PBEsol predicts that a sheet of MgZnCl4 has an electron affinity of 2.96 eV.